Calculated properties

Sc (P6$_3$/mmc), 1/3[$\bar{1}$2$\bar{1}$0](10$\bar{1}$0) slip by r2SCAN → slip vector magnitude 3.329 Å
InP (F$\bar{4}$3m), 1/2[1$\bar{1}$0](110) slip by r2SCAN → slip vector magnitude 4.177 Å
Re (P6$_3$/mmc), 1/3[$\bar{1}$2$\bar{1}$0](10$\bar{1}$0) slip by r2SCAN → slip vector magnitude 2.759 Å
Ta (Im$\bar{3}$m), shear displacement by [001] across the (110) plane by r2SCAN → slip vector magnitude 3.305 Å
AlN (P63mc), slip by 1/3[-12-10] on (10-10), between atomic planes 1.78 Å apart, under 2% compressive biaxial strain in the plane by r2SCAN → slip vector magnitude 3.045 Å
AlSb (F$\bar{4}$3m), 1/2[1$\bar{1}$0](110) slip by r2SCAN → slip vector magnitude 4.368 Å
SiC (P63mc), slip by 1/3[2-1-10] on (0001), 4H polytype, in the shuffle set, under 3% compressive strain along the plane's normal, counting the work against that constant stress by r2SCAN → slip vector magnitude 3.078 Å
Ru (P6$_3$/mmc), 1/3[$\bar{1}$2$\bar{1}$0](10$\bar{1}$0) slip, 2% biaxial compressive strain in the plane by r2SCAN → slip vector magnitude 2.650 Å
ZnS (F$\bar{4}$3m), 1/6[11$\bar{2}$](111) slip, glide set by r2SCAN → slip vector magnitude 2.201 Å
Mo (Im$\bar{3}$m), 1/2[11$\bar{1}$](112) slip by r2SCAN → slip vector magnitude 2.729 Å
GaAs (P6$_3$mc), 1/3[$\bar{1}$$\bar{1}$23](11$\bar{2}$2) slip, glide plane in the 1.28 Å interlayer gap by r2SCAN → slip vector magnitude 7.705 Å
PdSi (Pnma), shear displacement by [100] across the (010) plane, interplanar spacing at the slip plane 1.72 Å, lattice parameters b < a < c by r2SCAN → slip vector magnitude 5.583 Å
MoSi$_2$ (I4/mmm), shear displacement by [100] across the (011) plane, interplanar spacing at the slip plane 0.97 Å, 2% biaxial tensile strain in the slip plane by r2SCAN → slip vector magnitude 3.266 Å
Ti (P6$_3$/mmc), 1/3[2$\bar{1}$$\bar{1}$0](0001) slip by r2SCAN → slip vector magnitude 2.936 Å
InN (P6$_3$mc), 1/3[1$\bar{1}$00](0001) slip, glide set, 2% biaxial compressive strain in the slip plane by r2SCAN → slip vector magnitude 2.007 Å
GaP (F$\bar{4}$3m), 1/6[11$\bar{2}$](111) slip, glide set by r2SCAN → slip vector magnitude 2.226 Å
PbTe (Fm$\bar{3}$m), 1/2[1$\bar{1}$0](111) slip by r2SCAN → slip vector magnitude 4.621 Å
Si (Fd-3m), slip by 1/6[11-2] on (111), in the glide set, with 10×10²⁰ free holes per cm³ by r2SCAN → slip vector magnitude 2.223 Å
Ge (Fd$\bar{3}$m), 1/2[1$\bar{1}$0](111) slip, shuffle set, ε$_{xx}$ = ε$_{yy}$ = −2% with x and y in the slip plane by r2SCAN → slip vector magnitude 3.934 Å